HSE06 run on KMn₄As₃ (space group P4/mmm, #123) finished: calculated electronic band gap = 0.00 eV
PBEsol run on Fe₆GaTl (space group P4/mmm, #123), (001) biaxial strain, ε = -1.5% finished: average volume per atom = 12.5 Å³ per atom
r2SCAN+rVV10 run on C₁₂H₂₄N₂S₂ (space group P-1, #2), P = 3 GPa finished: hole effective mass (harmonic mean over directions) = 5.190 m0
HSE06 run on Fe₄TiSi₃ (space group P4/mmm, #123), (001) biaxial strain, ε = -2% finished: calculated electronic band gap = 1.04 eV